Calculations on BiF6HgRb [P312, No. 149] with PBEsol yield an E_f of -2.15 eV atom⁻¹.
Calculations on BaAg2HfS4 [I222] with r2SCAN yield a one-third of the trace of the high-frequency dielectric tensor of 5.904 and a directionally averaged long-wavelength refractive index of 2.430.
Calculations on AlIn2LaO6 [R-3, No. 148] with r2SCAN yield a unit-cell edge length a of 5.336 Å, a c lattice constant of 16.93 Å, a theoretical density of 5.865 g/cm^3 and a nearest-neighbor distance averaged over all atoms of 2.035 Å.
Calculations on RbRhS2 [R-3m, No. 166] with PBEsol yield a V/N of 20.4 Å^3/atom.
With PBEsol, we obtain for Hf2S6Zr [Cm, No. 8] (-1% uniaxial strain along [100]) a min. optical phonon freq. at Γ (imag. as negative) of 55.86 cm^-1.
With r2SCAN, we obtain for LiPbRuTa [F-43m, No. 216] a V/N of 16.2 Å^3/atom.
With PBEsol0, we obtain for Mg2SeTe [R3m] a calculated band gap of 3.17 eV.
Calculations on IrPrPt [Imma, No. 74] (-3% uniaxial strain along [100]) with vdW-DF-cx+U+SOC yield a calculated band gap of 0.00 eV.
Calculations on Al2NOSc6 [Fm-3m, No. 225] with PBEsol (remark: without LO-TO splitting) yield a highest optical phonon frequency at Γ of 535 cm^-1.
With PBEsol, we obtain for AsCl3Sr3 [Pm-3m, No. 221] (remark: without LO-TO splitting) a highest optical phonon frequency at Γ of 179 cm^-1.
With SevenNet-0 (machine-learned potential), we obtain for Al3NiPtRu [P4mm, No. 99] a V/N of 13.5 Å^3/atom.
With r2SCAN, we obtain for OSr2Te [P4/nmm, No. 129] (remark: without LO-TO splitting) a highest optical phonon frequency at Γ of 395 cm^-1.
With vdW-DF2, we obtain for CuPdPtSn [I-4m2, No. 119] an E_f of -0.23 eV atom⁻¹.
Calculations on Cd3ZnS2Te2 [P3m1] with PBEsol yield a second-order elastic constant C44 of 13.02 GPa, a ν_VRH of 0.356, an aggregate compressional wave velocity V_P of 3.680 km/s, a speed of sound (shear waves, polycrystal) of 1.742 km/s and an elastic Debye temperature θ_D of 192.8 K.
With r2SCAN, we obtain for tin disulfide (SnS2) [I-42d, No. 122] a V/N of 28.9 Å^3/atom.
With vdW-DF2, we obtain for strontium zinc oxide (SrZnO2) [R-3m, No. 166] (remark: doubtful) a directionally averaged hole effective mass (harmonic mean) of 1.183 m₀.